{"formula": "hcp Mg", "sg": "P63/mmc", "xc": "PBEsol", "density of states within about 0.2 eV of the Fermi energy [states/eV per atom]": 0.428, "polarization-averaged intraband plasma energy [eV]": 7.774, "unscreened plasma energy in the basal plane [eV]": 7.562, "c-axis Drude plasma frequency [eV]": 8.182, "orientationally averaged ρλ figure of merit [10⁻¹⁶ Ω m²]": 9.334, "basal-plane ρλ [10⁻¹⁶ Ω m²]": 9.800}
{"formula": "Ta2RuN3", "sg": "P-62m", "xc": "PBEsol", "density of states within about 0.2 eV of the Fermi energy [states/eV per atom]": 0.410, "G_Hill [GPa]": 99.86, "isotropic Young's modulus in the Voigt–Reuss–Hill (VRH) scheme [GPa]": 272.5, "elastic tensor component C11 [GPa]": 448.6, "elastic tensor component C12 [GPa]": 332.6, "elastic tensor component C13 [GPa]": 178.2}
{"formula": "cubic NiMo₃", "sg": "Pm3̄m", "xc": "PBEsol", "density of states within about 0.2 eV of the Fermi energy [states/eV per atom]": 0.808, "average band velocity magnitude at EF [10⁵ m/s]": 5.391, "G_Hill [GPa]": 86.85, "isotropic Young's modulus in the Voigt–Reuss–Hill (VRH) scheme [GPa]": 234.7, "elastic tensor component C11 [GPa]": 314.4, "elastic tensor component C12 [GPa]": 237.8}
{"formula": "Lu", "sg": "P63/mmc", "xc": "PBE", "density of states within about 0.2 eV of the Fermi energy [states/eV per atom]": 1.718, "average band velocity magnitude at EF [10⁵ m/s]": 3.011}
{"formula": "AlB2-type TiB2", "sg": "P6/mmm", "case": "+2% biaxial strain in the (0001) plane, other dimensions held", "xc": "PBE", "density of states within about 0.2 eV of the Fermi energy [states/eV per atom]": 0.138, "polarization-averaged intraband plasma energy [eV]": 3.259, "unscreened plasma energy in the basal plane [eV]": 3.325, "c-axis Drude plasma frequency [eV]": 3.122, "orientationally averaged ρλ figure of merit [10⁻¹⁶ Ω m²]": 26.09, "basal-plane ρλ [10⁻¹⁶ Ω m²]": 24.92}
{"formula": "anti-CdI2-type Ta₂C", "case": "-3.6% biaxial strain in the (0001) plane, other dimensions held", "xc": "RPBE", "density of states within about 0.2 eV of the Fermi energy [states/eV per atom]": 0.223, "ΔE vs. the undeformed cell [meV atom⁻¹]": 77.48, "average in-plane stress (tensile positive) [GPa]": -26.19}
{"formula": "D022 Al₃Nb", "xc": "PBEsol", "density of states within about 0.2 eV of the Fermi energy [states/eV per atom]": 0.133, "orientationally averaged ρλ figure of merit [10⁻¹⁶ Ω m²]": 74.04, "basal-plane ρλ [10⁻¹⁶ Ω m²]": 78.92}
{"formula": "RuIrAgTi", "sg": "P3m1", "xc": "PBEsol", "density of states within about 0.2 eV of the Fermi energy [states/eV per atom]": 1.313, "average band velocity magnitude at EF [10⁵ m/s]": 2.544, "polarization-averaged intraband plasma energy [eV]": 4.392, "unscreened plasma energy in the basal plane [eV]": 4.866, "c-axis Drude plasma frequency [eV]": 3.244, "orientationally averaged ρλ figure of merit [10⁻¹⁶ Ω m²]": 7.920}